{"compound": "InGaPSb", "space_group": "Pmm2", "method": "PBE", "lowest Γ-point phonon frequency excluding acoustic modes (imaginary reported as negative) [cm^-1]": 56.67}